DFT results

AgBi₂RuO₆ (R3)
functional: DFT (r2SCAN)
size of the spin moment per ruthenium atom with spin-orbit interaction included: 1.38 Bohr magnetons

BaAgVTe3 (P21/m)
functional: r2SCAN+rVV10
size of the spin moment per vanadium atom with spin-orbit interaction included: 2.21 Bohr magnetons
total spin mag. moment incl. SO coupling: 2.09 μB per formula unit

Li₂MnUTe₄ (P2/m)
functional: r2SCAN+rVV10
size of the spin moment per manganese atom with spin-orbit interaction included: 4.48 Bohr magnetons
size of the spin moment per uranium atom with spin-orbit interaction included: 2.12 Bohr magnetons
total spin mag. moment incl. SO coupling: 6.93 μB per formula unit

Sc₂CoPt₃Si₄ (P4̄m2)
functional: DFT (r2SCAN)
size of the spin moment per cobalt atom with spin-orbit interaction included: 0.75 Bohr magnetons

MnICl (P2₁/c)
functional: r2SCAN+U+rVV10
size of the spin moment per manganese atom with spin-orbit interaction included: 4.49 Bohr magnetons

Fe₂Pd₃Au (P4/mmm)
functional: DFT (r2SCAN)
size of the spin moment per iron atom with spin-orbit interaction included: 3.33 Bohr magnetons
total spin mag. moment incl. SO coupling: 7.31 μB per formula unit

BiCu2Cl6 (C2)
functional: r2SCAN+U+rVV10
size of the spin moment per copper atom with spin-orbit interaction included: 0.33 Bohr magnetons
total spin mag. moment incl. SO coupling: 0.99 μB per formula unit

BaPuTiO₆ (P3̄1c)
functional: r2SCAN+U
size of the spin moment per plutonium atom with spin-orbit interaction included: 1.95 Bohr magnetons
total spin mag. moment incl. SO coupling: 1.91 μB per formula unit

KLiNpBr₆ (P3̄1c)
functional: r2SCAN+U
size of the spin moment per neptunium atom with spin-orbit interaction included: 2.84 Bohr magnetons
total spin mag. moment incl. SO coupling: 2.88 μB per formula unit

CsBiCo₂Cl₈ (R3̄)
functional: r2SCAN+U+rVV10
size of the spin moment per cobalt atom with spin-orbit interaction included: 2.55 Bohr magnetons

MnPt₉Al₂ (P4/mmm)
functional: DFT (r2SCAN)
size of the spin moment per manganese atom with spin-orbit interaction included: 4.06 Bohr magnetons
total spin mag. moment incl. SO coupling: 4.47 μB per formula unit

CaNpVO6 (P21/c)
functional: r2SCAN+U
size of the spin moment per neptunium atom with spin-orbit interaction included: 1.51 Bohr magnetons